Computed values

With r²SCAN on HSE06 geometries, we obtain for a S–Li defect pair (S$_{O}$–Li$_{Ga}$) in beta-gallium sesquioxide (charge -1, spin 1/2, on the Ga site with 4 O at a mean 1.84 Å and the O site with 3 Ga at a mean 1.91 Å, about Cs symmetry, nucleus: Ga with 4 O at 1.83 to 1.87 Å, 3.29 Å from the atom with the most spin, mean of 2 alike) (remark: this charge is never the stable one; the isotropic part lacks core polarization; in a test radical the isotropic part was over 25% off the all-electron value) an isotropic hf interaction constant a of ⁶⁹Ga of -11.8 MHz and a Ga-69 dipolar hyperfine constant A$_{dip}$ (A∥ = A$_{iso}$ + 2A_dip) of 0.26 MHz.
With r²SCAN on HSE06 geometries, we obtain for a Ga–B defect pair (Ga$_{Si}$–B$_{C}$) in 4H-carborundum (4H polytype, charge -1, spin 1/2, on the hexagonal site of Si and the quasi-cubic site of C, about Cs symmetry, nucleus: Ga with 3 C at 1.98 Å and 1 B at 2.12 Å, part of the defect, 2.12 Å from the atom with the most spin) (remark: the isotropic part lacks core polarization; in a test radical the isotropic part was over 25% off the all-electron value) an isotropic hf interaction constant a of ⁶⁹Ga of 49.0 MHz and a Ga-69 dipolar hyperfine constant A$_{dip}$ (A∥ = A$_{iso}$ + 2A_dip) of 76.9 MHz.
With r²SCAN on HSE06 geometries, we obtain for a Ca-for-Ga substitution in wurtzite gallium mononitride (charge +1, spin 1, about Cs symmetry, nucleus: Ga with 4 N at 1.93 to 1.95 Å, 3.4 Å from the atom with the most spin, mean of 2 alike) (remark: the isotropic part lacks core polarization; in a test radical the isotropic part was over 25% off the all-electron value) an isotropic hf interaction constant a of ⁶⁹Ga of -10.9 MHz and a Ga-69 dipolar hyperfine constant A$_{dip}$ (A∥ = A$_{iso}$ + 2A_dip) of 0.31 MHz.
Calculations on a vacancy–Si defect pair (V$_{As}$–Si$_{As}$) in cubic gallium monoarsenide (charge +1, spin 1/2, about Cs symmetry, nucleus: Ga with 1 Si at 2.35 Å and 2 As at 2.42 Å, 4.32 Å from the atom with the most spin) with r²SCAN on HSE06 geometries (remark: this charge is never the stable one; the isotropic part lacks core polarization; in a test radical the isotropic part was over 25% off the all-electron value) yield an isotropic hf interaction constant a of ⁶⁹Ga of 18.3 MHz and a Ga-69 dipolar hyperfine constant A$_{dip}$ (A∥ = A$_{iso}$ + 2A_dip) of 11.0 MHz.
With hybrid DFT (HSE06), we obtain for a Cr-for-Ga substitution in zinc-blende gallium monophosphide (space group F$\bar{4}$3m, no. 216) (charge 0, spin 3/2, about C3v symmetry, nucleus: Ga with 4 P at 2.35 to 2.36 Å, 3.81 Å from the atom with the most spin, mean of 3 alike) (remark: the isotropic part lacks core polarization) an isotropic hf interaction constant a of ⁶⁹Ga of 10.9 MHz and a Ga-69 dipolar hyperfine constant A$_{dip}$ (A∥ = A$_{iso}$ + 2A_dip) of 0.23 MHz.
With hybrid DFT (HSE06), we obtain for a Ga–Ga defect pair (Ga$_{Hf}$–Ga$_{Hf}$) in ordered Hf$_{0.5}$Zr$_{0.5}$O$_2$ (space group Pc, no. 7) (polar orthorhombic phase, Hf and Zr in alternate (001) planes, charge -1, spin 1/2, about C1 symmetry, nucleus: Ga with 4 O at 1.90 to 1.97 Å, part of the defect, 2.7 Å from the atom with the most spin) (remark: this charge is never the stable one; the isotropic part lacks core polarization) an isotropic hf interaction constant a of ⁶⁹Ga of -19.3 MHz and a Ga-69 dipolar hyperfine constant A$_{dip}$ (A∥ = A$_{iso}$ + 2A_dip) of 0.47 MHz.
Calculations on a Sb–Ga defect pair (Sb$_{Sn}$–Ga$_{Sn}$) in rutile tin(IV) oxide (space group P4$_2$/mnm, no. 136) (charge +1, spin 1/2, about Cs symmetry, nucleus: Ga with 6 O at 1.96 to 2.16 Å, part of the defect, 2.16 Å from the atom with the most spin) with DD-PBE0 on HSE06 geometries (remark: the isotropic part lacks core polarization) yield an isotropic hf interaction constant a of ⁶⁹Ga of -31.8 MHz and a Ga-69 dipolar hyperfine constant A$_{dip}$ (A∥ = A$_{iso}$ + 2A_dip) of 0.66 MHz.
With PBEsol on HSE06 geometries, we obtain for a Ga–Ga defect pair (Ga$_{Si}$–Ga$_{Si}$) in alpha-quartz silicon(IV) oxide (space group P3$_2$21, no. 154) (charge -1, spin 1/2, about C1 symmetry, nucleus: Ga with 4 O at 1.77 to 1.92 Å, part of the defect, 1.92 Å from the atom with the most spin) (remark: the isotropic part lacks core polarization) an isotropic hf interaction constant a of ⁶⁹Ga of -77.3 MHz and a Ga-69 dipolar hyperfine constant A$_{dip}$ (A∥ = A$_{iso}$ + 2A_dip) of -1.78 MHz.
Calculations on a Li–Ga defect pair (Li$_{Mg}$–Ga$_{Mg}$) in cubic magnesium monoxide (space group Fm$\bar{3}$m, no. 225) (charge +1, spin 1/2, about Cs symmetry, nucleus: Ga with 6 O at 1.99 to 2.06 Å, part of the defect, 3.61 Å from the atom with the most spin) with DD-PBE0 on HSE06 geometries (remark: HSE06, which gave the structure, may spread the hole too far; the isotropic part lacks core polarization) yield an isotropic hf interaction constant a of ⁶⁹Ga of -2.98 MHz and a Ga-69 dipolar hyperfine constant A$_{dip}$ (A∥ = A$_{iso}$ + 2A_dip) of 0.36 MHz.